Compound	System	Functional	Remark	NQCC C_Q for ¹⁷O [MHz]	η (EFG)
low-density a-InGaZnO$_4$ (ρ = 4.75 g/cm³)	O atom (bonded to 2 In, 1 Ga and 1 Zn; 3.04 Å from the defect) at interstitial H (charge -1; as H on metal; nearest metals Ga at 1.7 Å, In at 2.0 Å, In at 2.4 Å, In at 3.2 Å and Ga at 3.4 Å)	r²SCAN	such values missed their lab check; a learned potential made the glass; usually not the lowest form at this charge; the sign means little, as η is near 1	-2.70	0.91